DFT results

With HSE06, we obtain for ordered AlAs0.125P0.375Sb0.5 (I-4m2) (remark: doubtful: it includes the strain energy of another functional's geometry) an enthalpy of mixing ΔH_mix from the P-4m2 end members Al2AsSb and Al2PSb of 1.373 meV atom⁻¹.